First-principles data

AlAs (F-43m), in compression along [110], other stresses relaxed by r2SCAN (remark: past the first instability in r2SCAN) => Al-As bond length (most elongated or least shortened bond) under a compressive strain of 14% 2.433 angstrom, Al-As bond length (most elongated or least shortened bond) under a compressive strain of 16% 2.427 angstrom, Al-As bond length (most elongated or least shortened bond) under a compressive strain of 18% 2.422 angstrom, Al-As bond length (most elongated or least shortened bond) under a compressive strain of 19% 2.422 angstrom, Al-As bond length (most elongated or least shortened bond) under a compressive strain of 20% 2.424 angstrom